TaGeAs [P4/nmm] | r²SCAN | shear modulus: 106.5 GPa | E: 261 GPa
SnBr2 [Pmn21] | rVV10 | net magnetic moment μ: 0.00 μB/atom
potassium copper oxide (KCuO$_2$) [Cmcm] | r²SCAN | decomposition energy per O$_2$ released: 2.72 eV per molecule | first-stage gravimetric O$_2$ release capacity: 4.8 %
calcium magnesium arsenide (Ca$_2$MgAs$_2$) [Cmc2$_1$] | r²SCAN | net magnetic moment μ: 0.00 μB/atom
Pb2CdF6 [I4/mmm] | optB86b-vdW | density ρ: 7.42 g/cm3 | ΔE vs. competing phases: 20 meV/atom
LiAg(OH)$_2$ [C2] | HSE06 | formation enthalpy: -1.07 eV/atom
strontium cadmium oxide (Sr$_2$CdO$_3$) [Pnma] | r²SCAN | atomic volume: 16.9 Å³ per atom
RbSb$_2$Se$_4$ [P$\bar{1}$] | r2SCAN+rVV10 | net magnetic moment μ: 0.00 μB/atom
potassium silver platinum chloride (K$_2$AgPtCl$_6$) [P2$_1$/c] | HSEsol | computed band gap E$_g$: 0.98 eV
PoTe$_2$ [P$\bar{3}$m1] | r2SCAN+rVV10 | energy cost of exfoliation per unit area (ΔE$_{exf}$): 20.2 meV Å⁻²
RbBrF$_4$ [I4/mcm] | PBE0 | atomic volume: 20.4 Å³ per atom
CsScI3 [P63/mmc] | HSE06 | computed band gap E$_g$: 0.85 eV